DFT results

With DFT-r2SCAN, we obtain for Ca2Pt9Ga6 (P6/mmm) a plasma energy of 5.68 eV, an RMS Fermi velocity of 8.43 ×10⁵ m/s, an electrical resistivity times electron MFP of 14.2 ×10⁻¹⁶ Ω m², a lowest plasma frequency ωp of 3.58 eV, a plasma frequency along the direction where it is highest of 8.43 eV and an electrical resistivity times electron mean free path (ρ·λ) for transport along the best axis of 7.30 ×10⁻¹⁶ Ω m².
With DFT-r2SCAN, we obtain for Pd5Se4 (P21/c) a plasma energy of 2.73 eV, an RMS Fermi velocity of 3.69 ×10⁵ m/s, an electrical resistivity times electron MFP of 25.9 ×10⁻¹⁶ Ω m², a lowest plasma frequency ωp of 2.49 eV, a plasma frequency along the direction where it is highest of 2.91 eV and an electrical resistivity times electron mean free path (ρ·λ) for transport along the best axis of 23.1 ×10⁻¹⁶ Ω m².
With r²SCAN+rVV10, we obtain for BaSnSb (P-6m2) a plasma energy of 4.00 eV, an RMS Fermi velocity of 7.08 ×10⁵ m/s, an electrical resistivity times electron MFP of 23.0 ×10⁻¹⁶ Ω m², a lowest plasma frequency ωp of 3.98 eV, a plasma frequency along the direction where it is highest of 4.05 eV and an electrical resistivity times electron mean free path (ρ·λ) for transport along the best axis of 22.3 ×10⁻¹⁶ Ω m².
With DFT-r2SCAN, we obtain for La2Pd5Au5 (Pmmm) a plasma energy of 4.07 eV, an RMS Fermi velocity of 6.65 ×10⁵ m/s, an electrical resistivity times electron MFP of 21.0 ×10⁻¹⁶ Ω m², a lowest plasma frequency ωp of 3.89 eV, a plasma frequency along the direction where it is highest of 4.23 eV and an electrical resistivity times electron mean free path (ρ·λ) for transport along the best axis of 19.6 ×10⁻¹⁶ Ω m².
With DFT-r2SCAN, we obtain for CuAu6Sn (C2/m) a plasma energy of 5.86 eV, an RMS Fermi velocity of 9.57 ×10⁵ m/s, an electrical resistivity times electron MFP of 14.3 ×10⁻¹⁶ Ω m², a lowest plasma frequency ωp of 5.13 eV, a plasma frequency along the direction where it is highest of 6.35 eV and an electrical resistivity times electron mean free path (ρ·λ) for transport along the best axis of 12.2 ×10⁻¹⁶ Ω m².
With DFT-r2SCAN, we obtain for HfZr5C5 (C2/m) a plasma energy of 3.16 eV, an RMS Fermi velocity of 4.10 ×10⁵ m/s, an electrical resistivity times electron MFP of 22.0 ×10⁻¹⁶ Ω m², a lowest plasma frequency ωp of 2.74 eV, a plasma frequency along the direction where it is highest of 3.64 eV and an electrical resistivity times electron mean free path (ρ·λ) for transport along the best axis of 17.7 ×10⁻¹⁶ Ω m².
With r²SCAN+U, we obtain for NaPu4Cl10 (I4/m) a plasma energy of 0.34 eV, an RMS Fermi velocity of 0.36 ×10⁵ m/s, an electrical resistivity times electron MFP of 165 ×10⁻¹⁶ Ω m² and a transport spin polarization Pt of 100 %.
With DFT-r2SCAN, we obtain for HfFePt2 (P4/mmm) a plasma energy of 4.11 eV, an RMS Fermi velocity of 5.17 ×10⁵ m/s, an electrical resistivity times electron MFP of 16.7 ×10⁻¹⁶ Ω m², a lowest plasma frequency ωp of 3.79 eV, a plasma frequency along the direction where it is highest of 4.70 eV and an electrical resistivity times electron mean free path (ρ·λ) for transport along the best axis of 14.3 ×10⁻¹⁶ Ω m².
Calculations on NiAs-type CrSe (P63/mmc) with DFT-r2SCAN yield a plasma energy of 2.74 eV, an RMS Fermi velocity of 4.16 ×10⁵ m/s, an electrical resistivity times electron MFP of 30.6 ×10⁻¹⁶ Ω m², a lowest plasma frequency ωp of 2.19 eV, a plasma frequency along the direction where it is highest of 3.58 eV and an electrical resistivity times electron mean free path (ρ·λ) for transport along the best axis of 18.5 ×10⁻¹⁶ Ω m².
Calculations on cubic Laves phase LuAl2 (Fd-3m) with DFT-r2SCAN yield a plasma energy of 4.31 eV, an RMS Fermi velocity of 4.89 ×10⁵ m/s and an electrical resistivity times electron MFP of 14.3 ×10⁻¹⁶ Ω m².
Calculations on rock-salt GdTe with r²SCAN+rVV10 yield a plasma energy of 4.23 eV, an RMS Fermi velocity of 5.78 ×10⁵ m/s and an electrical resistivity times electron MFP of 17.2 ×10⁻¹⁶ Ω m².
Calculations on Y2PI2 (P-3m1) with r²SCAN+rVV10 yield a plasma energy of 3.11 eV, an RMS Fermi velocity of 6.40 ×10⁵ m/s, an electrical resistivity times electron MFP of 32.9 ×10⁻¹⁶ Ω m², a lowest plasma frequency ωp of 0.60 eV, a plasma frequency along the direction where it is highest of 3.79 eV and an electrical resistivity times electron mean free path (ρ·λ) for transport along the best axis of 22.2 ×10⁻¹⁶ Ω m².
Calculations on Nb4SiC2S (P-6m2) with DFT-r2SCAN yield a plasma energy of 4.55 eV, an RMS Fermi velocity of 5.12 ×10⁵ m/s, an electrical resistivity times electron MFP of 13.2 ×10⁻¹⁶ Ω m², a lowest plasma frequency ωp of 4.25 eV, a plasma frequency along the direction where it is highest of 4.69 eV and an electrical resistivity times electron mean free path (ρ·λ) for transport along the best axis of 12.8 ×10⁻¹⁶ Ω m².
With DFT-r2SCAN, we obtain for MgHf2Zn3 (P4/mmm) a plasma energy of 4.59 eV, an RMS Fermi velocity of 4.62 ×10⁵ m/s, an electrical resistivity times electron MFP of 11.9 ×10⁻¹⁶ Ω m², a lowest plasma frequency ωp of 3.86 eV, a plasma frequency along the direction where it is highest of 4.91 eV and an electrical resistivity times electron mean free path (ρ·λ) for transport along the best axis of 10.4 ×10⁻¹⁶ Ω m².
Calculations on Ti4Mo3Cu (Pmmm) with DFT-r2SCAN yield a plasma energy of 4.90 eV, an RMS Fermi velocity of 3.84 ×10⁵ m/s, an electrical resistivity times electron MFP of 8.46 ×10⁻¹⁶ Ω m², a lowest plasma frequency ωp of 3.54 eV, a plasma frequency along the direction where it is highest of 6.15 eV and an electrical resistivity times electron mean free path (ρ·λ) for transport along the best axis of 5.53 ×10⁻¹⁶ Ω m².
Calculations on BaCa2Zn (I4/mmm) with DFT-r2SCAN yield a plasma energy of 2.28 eV, an RMS Fermi velocity of 2.95 ×10⁵ m/s, an electrical resistivity times electron MFP of 31.7 ×10⁻¹⁶ Ω m², a lowest plasma frequency ωp of 2.27 eV, a plasma frequency along the direction where it is highest of 2.29 eV and an electrical resistivity times electron mean free path (ρ·λ) for transport along the best axis of 29.9 ×10⁻¹⁶ Ω m².
With DFT-r2SCAN, we obtain for CaMg4Ge3 (P4/mmm) a plasma energy of 2.02 eV, an RMS Fermi velocity of 4.34 ×10⁵ m/s, an electrical resistivity times electron MFP of 55.7 ×10⁻¹⁶ Ω m², a lowest plasma frequency ωp of 1.77 eV, a plasma frequency along the direction where it is highest of 2.13 eV and an electrical resistivity times electron mean free path (ρ·λ) for transport along the best axis of 49.8 ×10⁻¹⁶ Ω m².
With DFT-r2SCAN, we obtain for TiVInC (P-6m2) a plasma energy of 2.60 eV, an RMS Fermi velocity of 3.10 ×10⁵ m/s, an electrical resistivity times electron MFP of 26.4 ×10⁻¹⁶ Ω m², a lowest plasma frequency ωp of 1.86 eV, a plasma frequency along the direction where it is highest of 2.90 eV and an electrical resistivity times electron mean free path (ρ·λ) for transport along the best axis of 20.8 ×10⁻¹⁶ Ω m².
With DFT-r2SCAN, we obtain for Y3Ru2Ge2 (Pbcm) a plasma energy of 1.89 eV, an RMS Fermi velocity of 2.70 ×10⁵ m/s, an electrical resistivity times electron MFP of 41.8 ×10⁻¹⁶ Ω m², a lowest plasma frequency ωp of 1.13 eV, a plasma frequency along the direction where it is highest of 2.70 eV and an electrical resistivity times electron mean free path (ρ·λ) for transport along the best axis of 22.9 ×10⁻¹⁶ Ω m².
With DFT-r2SCAN, we obtain for Mn3Ni2RhP3 (Amm2) a plasma energy of 1.58 eV, an RMS Fermi velocity of 1.89 ×10⁵ m/s, an electrical resistivity times electron MFP of 40.9 ×10⁻¹⁶ Ω m², a lowest plasma frequency ωp of 1.43 eV, a plasma frequency along the direction where it is highest of 1.73 eV and an electrical resistivity times electron mean free path (ρ·λ) for transport along the best axis of 35.4 ×10⁻¹⁶ Ω m².
Calculations on Ti4ZnC2 (Cmcm) with DFT-r2SCAN yield a plasma energy of 3.12 eV, an RMS Fermi velocity of 3.16 ×10⁵ m/s, an electrical resistivity times electron MFP of 16.7 ×10⁻¹⁶ Ω m², a lowest plasma frequency ωp of 2.30 eV, a plasma frequency along the direction where it is highest of 4.25 eV and an electrical resistivity times electron mean free path (ρ·λ) for transport along the best axis of 9.39 ×10⁻¹⁶ Ω m².
Calculations on Cr2Sb3 (C2/m) with DFT-r2SCAN yield a plasma energy of 2.08 eV, an RMS Fermi velocity of 3.31 ×10⁵ m/s, an electrical resistivity times electron MFP of 40.4 ×10⁻¹⁶ Ω m², a lowest plasma frequency ωp of 0.97 eV, a plasma frequency along the direction where it is highest of 3.09 eV and an electrical resistivity times electron mean free path (ρ·λ) for transport along the best axis of 18.6 ×10⁻¹⁶ Ω m².
Calculations on CaCu9In2 (R-3m) with DFT-r2SCAN yield a plasma energy of 4.88 eV, an RMS Fermi velocity of 6.75 ×10⁵ m/s, an electrical resistivity times electron MFP of 15.5 ×10⁻¹⁶ Ω m², a lowest plasma frequency ωp of 4.46 eV, a plasma frequency along the direction where it is highest of 5.62 eV and an electrical resistivity times electron mean free path (ρ·λ) for transport along the best axis of 11.9 ×10⁻¹⁶ Ω m².
Calculations on Y2PdSn3 (Cm) with DFT-r2SCAN yield a plasma energy of 3.02 eV, an RMS Fermi velocity of 3.76 ×10⁵ m/s, an electrical resistivity times electron MFP of 21.5 ×10⁻¹⁶ Ω m², a lowest plasma frequency ωp of 2.66 eV, a plasma frequency along the direction where it is highest of 3.31 eV and an electrical resistivity times electron mean free path (ρ·λ) for transport along the best axis of 16.9 ×10⁻¹⁶ Ω m².